r²SCAN molecular dynamics run on clean Si(100)-p(2×2) with buckled dimers, one impact of a neutral 25 eV H atom, normal impact on a slab at 0 K, aimed 0.1 Å away from the topmost Si, with a top Si atom 0.10 Å off the incident axis and another Si, 1.4 Å deep, 1.82 Å off it, signed depth from the topmost host atom, negative outward (remark: the pseudopotentials make the closest collision's repulsion too low; one trajectory, not a mean) finished: gain in potential energy (at 0.1 fs) = -0.13 eV, gain in potential energy (at 1 fs) = -0.56 eV, gain in potential energy (at 1.9 fs) = -2.28 eV, gain in potential energy (at 2.8 fs) = -1.51 eV, gain in potential energy (at 3.9 fs) = 23.76 eV, gain in potential energy (at 4.4 fs) = 12.75 eV